{"compound": "3C-SiC", "system": "P_Si-V_Si complex, 3C polytype, charge -1, spin 1, about Cs symmetry, nucleus: Si with 4 C at 1.82 to 1.91 Å, 3.67 Å from the atom with the most spin", "method": "PBEsol on HSE06 geometries", "remark": "the isotropic part lacks core polarization", "²⁹Si Fermi contact term [MHz]": 9.72, "anisotropic part b of the silicon-29 hyperfine interaction (where A∥ = a + 2b) [MHz]": 0.02}
{"compound": "the aqueous cleavage of the Si-O bond of Si(OH)3-OTi(OH)3 (a cluster model of a silicate of Ti) by OH⁻", "system": "3 further explicit waters, etchant at 1 mol/L, associative path", "method": "ωB97M-V/SMD//B3LYP-D4", "remark": "this method missed its lab check; the metal has fewer neighbors than in many solids, so may react far more easily than its film; the metal may hold too few waters; forms with a further bridge, which can be much lower, were left out", "Gibbs free energy barrier at 25 °C (largest rise from the reactants or any preceding minimum) [kJ/mol]": 61.0, "log10 of the reaction rate per bond in 1/s from the Eyring equation at 25 °C with 1 M etchant": 2.1}
{"compound": "NH₂(ads) → NH(ads) + H(ads) on Al-terminated NiAl(100)", "method": "r²SCAN+rVV10//rev-vdW-DF2", "remark": "the same calculation in rev-vdW-DF2 missed its lab check", "barrier height from the adsorbed reactant to the transition state [eV]": 1.42}
{"compound": "low-density amorphous InGaZnO₄ (5.53 g/cm³)", "system": "O atom (bonded to 1 In, 1 Ga and 2 Zn; 2.57 Å from the defect) at an O vacancy holding one H (charge -1; as H on metal; the missing O was bonded to 3 In and 1 Zn; nearest metals Zn at 2.1 Å, In at 2.3 Å, In at 2.5 Å, In at 2.5 Å and In at 2.8 Å)", "method": "LAK on r²SCAN geometries", "remark": "such values missed their lab check; a learned potential made the glass; it may ionize in a larger cell; metals trap two of the electrons, and in HSE06 such forms are almost never as stable as charge +1", "C_Q (e²qQ/h) of ¹⁷O [MHz]": -2.18}